Computed values

Formula; Symmetry; System; Method; Remark; Result
MnB4 (manganese tetraboride); Pnnm, No. 58; uniaxially strained by +1.5% along [100]; AM05; -; "near-Fermi-level density of states (DOS, window half-width ≈ 0.2 eV) 0.220 states/eV per atom; spin polarization near the Fermi level -6.30 %; maximum atom-resolved spin moment 0.533 μB"
Y4CdAuZn2; Pmm2; -; HSE06 hybrid DFT; -; near-Fermi-level density of states (DOS, window half-width ≈ 0.2 eV) 0.487 states/eV per atom
Cu7Nb; Fm-3m, No. 225; at the lattice parameters of CrCu7; HISS; -; near-Fermi-level density of states (DOS, window half-width ≈ 0.2 eV) 0.760 states/eV per atom
Ru2CuAl; P4/mmm; -; HSE12s; -; "near-Fermi-level density of states (DOS, window half-width ≈ 0.2 eV) 0.440 states/eV per atom; mean Fermi speed 6.501 10⁵ m/s"
RhCa2; Fm-3m, No. 225; -; HSE06 hybrid DFT; -; "near-Fermi-level density of states (DOS, window half-width ≈ 0.2 eV) 0.621 states/eV per atom; mean Fermi speed 5.125 10⁵ m/s"
Ti2Pb2O5; P4/mmm, No. 123; -; GGA-PBEsol; -; "near-Fermi-level density of states (DOS, window half-width ≈ 0.2 eV) 0.338 states/eV per atom; G_Hill 56.58 GPa; Young's modulus E in the Hill approximation 146.5 GPa; C11 288.6 GPa; C12 141.0 GPa; C13 69.30 GPa"
Ni2CoCuIn2; P3m1; -; GGA-PBEsol; -; "near-Fermi-level density of states (DOS, window half-width ≈ 0.2 eV) 0.646 states/eV per atom; spin polarization near the Fermi level -5.58 %; maximum atom-resolved spin moment 0.609 μB"
ordered Ge0.9Sn0.1; I-4, No. 82; -; PBEsol+SOC; -; near-Fermi-level density of states (DOS, window half-width ≈ 0.2 eV) 0.017 states/eV per atom
TaCo2Si2; I4/mmm, No. 139; -1.2% (100) biaxial strain; GGA-PBEsol; -; "near-Fermi-level density of states (DOS, window half-width ≈ 0.2 eV) 0.486 states/eV per atom; elastic strain energy 4.632 meV/atom; average in-plane stress (tensile positive) -4.917 GPa"
Zr6Ge2N; P-31m, No. 162; +1% (11-20) biaxial strain; HISS; -; "near-Fermi-level density of states (DOS, window half-width ≈ 0.2 eV) 0.558 states/eV per atom; elastic strain energy 1.505 meV/atom; average in-plane stress (tensile positive) 1.378 GPa"
AgBr4; C2/m, No. 12; -; HSE06+D3(BJ); doubtful; near-Fermi-level density of states (DOS, window half-width ≈ 0.2 eV) 0.247 states/eV per atom
hexagonal close-packed ruthenium; -; +1.6% biaxial strain in (0001), no Poisson relaxation; r2SCAN meta-GGA; -; "near-Fermi-level density of states (DOS, window half-width ≈ 0.2 eV) 0.799 states/eV per atom; mean Fermi speed 6.860 10⁵ m/s; elastic strain energy 15.80 meV/atom; average in-plane stress (tensile positive) 11.55 GPa"
PbPdY2; P21/m, No. 11; -; v2-sregTM; -; near-Fermi-level density of states (DOS, window half-width ≈ 0.2 eV) 0.382 states/eV per atom
Ta2AgTe4; P3m1; -; r²SCAN+rVV10; -; near-Fermi-level density of states (DOS, window half-width ≈ 0.2 eV) 0.566 states/eV per atom
MnU2; P6/mmm, No. 191; -; MS1; -; "near-Fermi-level density of states (DOS, window half-width ≈ 0.2 eV) 1.420 states/eV per atom; mean Fermi speed 2.422 10⁵ m/s; spin polarization near the Fermi level 18.12 %; maximum atom-resolved spin moment 2.522 μB"
In2AgCuNi2; Amm2, No. 38; -; BEEF-vdW; -; near-Fermi-level density of states (DOS, window half-width ≈ 0.2 eV) 0.473 states/eV per atom